Simulation summary

| Formula | System | Method | Remark | Result |
|---|---|---|---|---|
| amorphous In-Ga-O with In:Ga = 3:1 | O atom (bonded to 3 In and 1 Ga at 1.81 to 2.62 Å), defect-free, quenched sample 5 | r2SCAN with semicore states | such values missed their lab check; a learned potential made the glass; the sign means little, as η is near 1 | ¹⁷O quadrupole coupling constant (C_Q) -2.74 MHz |
| amorphous Ga-Zn-O with Ga:Zn = 5:1 | O atom (bonded to 3 Ga; 3.62 Å from the defect) at interstitial H (charge +1; as a hydroxyl; nearest metals Ga at 2.4 Å, Zn at 2.6 Å, Ga at 2.6 Å, Zn at 3.1 Å and Ga at 3.1 Å) | DFT (r2SCAN) | such values missed their lab check; a learned potential made the glass; includes a lasting rearrangement of the glass | ¹⁷O quadrupole coupling constant (C_Q) 6.37 MHz; quadrupolar asymmetry 0.21 |
| amorphous Ga₂O₃ | O atom (bonded to 3 Ga; 3.61 Å from the defect) at an O vacancy holding one H (charge +1; as H on metal; the missing O was bonded to 3 Ga; nearest metals Ga at 1.8 Å, Ga at 2.2 Å, Ga at 2.3 Å, Ga at 3.1 Å and Ga at 3.6 Å) | LAK on r2SCAN geometries | such values missed their lab check; a learned potential made the glass | ¹⁷O quadrupole coupling constant (C_Q) 4.47 MHz |
| amorphous In-Zn-O with In:Zn = 1:5 | O atom (bonded to 4 Zn; 3.46 Å from the defect) at an O vacancy (charge +2; the missing O was bonded to 4 Zn; nearest metals Zn at 2.0 Å, Zn at 2.1 Å, Zn at 2.3 Å, Zn at 2.5 Å and Zn at 3.3 Å) | HSE06 on r2SCAN geometries | such values missed their lab check; a learned potential made the glass; includes a lasting rearrangement of the glass | ¹⁷O quadrupole coupling constant (C_Q) -3.05 MHz |
| non-crystalline In–Ga–Zn oxide with [In]:[Ga]:[Zn] = 1:3:6 | O atom (bonded to 2 Ga and 2 Zn; to 2 Ga and 1 Zn without the defect; 2.85 Å from the defect) at interstitial H (charge -1; as H on metal; nearest metals Zn at 1.6 Å, Zn at 1.9 Å, Zn at 2.7 Å, Ga at 2.9 Å and Zn at 3.3 Å) | HSE06 on r2SCAN geometries | such values missed their lab check; a learned potential made the glass; usually not the lowest form at this charge; includes a lasting rearrangement of the glass; the sign means little, as η is near 1 | ¹⁷O quadrupole coupling constant (C_Q) 2.96 MHz |
| amorphous In-Ga oxide (In:Ga = 1:2) | O atom (bonded to 1 In and 2 Ga at 1.84 to 2.11 Å) (the lower in coupling of 2 such), defect-free, quenched sample 7 | LAK on r2SCAN geometries | such values missed their lab check; a learned potential made the glass | ¹⁷O quadrupole coupling constant (C_Q) 3.79 MHz |
| amorphous In-Ga-O with In:Ga = 2:1 | O atom (bonded to 4 In at 2.14 to 2.31 Å), defect-free, quenched sample 4 | r2SCAN with semicore states | such values missed their lab check; a learned potential made the glass | ¹⁷O quadrupole coupling constant (C_Q) 4.17 MHz |
| non-crystalline In–Ga–Zn oxide with [In]:[Ga]:[Zn] = 1:4:1 | O atom (bonded to 1 In and 2 Ga; 3.93 Å from the defect) at interstitial H (charge +1; as a hydroxyl; nearest metals Ga at 2.3 Å, Zn at 2.4 Å, Zn at 2.4 Å, Ga at 2.7 Å and Ga at 3.0 Å) | DFT (r2SCAN) | such values missed their lab check; a learned potential made the glass | ¹⁷O quadrupole coupling constant (C_Q) 4.83 MHz; quadrupolar asymmetry 0.60 |